At the ωB97M-V//ωB97X-D3(BJ) level, the gas-phase dissociation SnO(OH)2⁻ → SnO(OH)⁻ + OH (remark: not checked against measurements) shows a dissociation energy D_0 of 2.32 eV. At the HSE06 ΔSCF on r2SCAN geometries level, a Ga atom (with a share of the trapped electrons; neighbours O at 1.87, 1.91 and 1.95 Å; nearest metal In at 2.63 Å; 1.64 Å from the defect) at an O vacancy holding one H (charge -1; as H on metal; the missing O was bonded to 2 In and 2 Zn; nearest metals Ga at 1.6 Å, In at 1.6 Å, Zn at 2.1 Å, Ga at 3.2 Å and Zn at 3.4 Å) in amorphous In-Ga-Zn oxide (In:Ga:Zn = 3:1:1) (remark: not checked against measurements; a learned potential made the glass; it may ionize in a larger cell; metals trap two of the electrons, and in HSE06 such forms are almost never as stable as charge +1; without the cell's charged background, about 0.2 eV higher per unit of positive charge) shows a Ga 2p core-level binding energy shift relative to the Ga average in the defect-free film of -0.41 eV. According to rev-vdW-DF2, decomposition of adsorbed Ni(CO)3 to adsorbed Ni(CO)2 and adsorbed CO on Al/Ni-terminated NiAl(110) has a d_TS(Ni-C), breaking bond of 2.75 angstrom, an imaginary frequency of the transition state (magnitude, rigid slab) of 86 cm⁻¹, a net Bader charge of the adsorbate at the transition state of -0.97 e and a zero-point vibrational energy correction to the forward reaction barrier of -0.02 eV. According to rev-vdW-DF2, the saddle point for H migration into the Al/Sc-terminated (111) surface of Al3Sc (H at 1.1 at./nm², between its strongest binding sites on the surface and within 2.15 Å below it) has a perpendicular height of hydrogen measured from the outermost atoms of the clean surface of -1.12 angstrom, a shortest d(H–Al) of 1.86 angstrom, a shortest d(H–Sc) of 2.03 angstrom and a Bader charge of the hydrogen atom of -0.93 e. According to scalar-relativistic Hartree-Fock, an isolated neutral As–Os atom pair (b = 0 trajectory on the lowest electronic state found, as a function of relative translational energy) (remark: not checked against measurements; lacks spin-orbit coupling, which matters here) has a distance of closest approach r_0 at E = 3 eV of 1.857 angstrom, a distance of closest approach r_0 at E = 10 eV of 1.643 angstrom, a distance of closest approach r_0 at E = 30 eV of 1.420 angstrom, a distance of closest approach r_0 at E = 100 eV of 1.152 angstrom and a distance of closest approach r_0 at E = 300 eV of 0.909 angstrom. According to r2SCAN molecular dynamics, one impact of a neutral 75 eV Ar atom on bare monoclinic HfO2(-111) (incident along the normal, aimed at a point 0.1 Å from the highest Hf atom, on a line that passes 1.69 Å from O at the top and 0.10 Å from Hf 0.9 Å below the top, slab at 0 K) (remark: the pseudopotentials make the closest collision's repulsion too high; one trajectory, not a mean) has a maximum depth d_max of Ar below the topmost host atom (negative above it) of -0.29 angstrom, a closest-approach distance r_min of the projectile to any hafnium atom of 1.26 angstrom, a closest-approach distance r_min of the projectile to any oxygen atom of 1.86 angstrom, a maximum O recoil energy in the slab of 7.36 eV and a maximum Hf recoil energy in the slab of 38.95 eV. At the RPBE//rev-vdW-DF2 level, the surface reaction BHCl_ads → BH_ads + Cl_ads on single-crystal Ru(0001) shows an E_TS − E_IS, with the adsorbed reactant as initial state of 0.45 eV. According to LAK on r2SCAN geometries, a Zn atom (bonded to 2 O and 2 H; to 4 O without the defect; 1.64 Å from the defect) at an O vacancy holding two H (charge 0; as two H on metals; the missing O was bonded to 1 Ga and 3 Zn; nearest metals Zn at 1.6 Å, Ga at 1.9 Å, Zn at 1.9 Å, Zn at 3.0 Å and Zn at 3.2 Å) in amorphous Ga-Zn oxide (Ga:Zn = 1:2) (remark: such values missed their lab check; a learned potential made the glass) has a ⁶⁷Zn quadrupolar coupling constant C_Q of -18.5 MHz. At the PBE0-D3(BJ)//ωB97X-D3(BJ) level, electron ionization of gaseous FeS with loss of a neutral sulfur atom to leave Fe⁺ + 2e⁻ (remark: not checked against measurements; a ground state's spin is unsure) shows a thermochemical reaction threshold ΔE(0 K) of 11.04 eV. According to r2SCAN, Cl substituting for Cu at the (211) twin boundary in θ-CuAl2 (one Cu atom replaced by solute per 0.74 nm² of GB, 1.3 Å from the boundary plane) (remark: not checked against measurements) has an E_seg vs. substitutional solute in bulk CuAl2 (E_seg < 0: segregation favored) of -0.24 eV. At the LAK level, C15 CaAl2 (Fd-3m, #227) (r2SCAN-relaxed structure) shows an average carrier speed at the Fermi level of 8.83 ×10⁵ m/s. At the harmonic transition-state theory on optB88-vdW//rev-vdW-DF2 level, the reaction Mo(C2H5)I3* → Mo(C2H4)I3* + H* on Mo(110) (remark: the same calculation in rev-vdW-DF2 missed its lab check on barriers) shows a base-10 logarithm of the forward reaction rate constant in s⁻¹ at 200 °C of 5.9, a base-10 logarithm of the forward reaction rate constant in s⁻¹ at 300 °C of 7.0, a base-10 logarithm of the forward reaction rate constant in s⁻¹ at 400 °C of 7.8 and a base-10 logarithm of the per-site reverse rate constant in s⁻¹ at 300 °C and unit coverages of 1.2.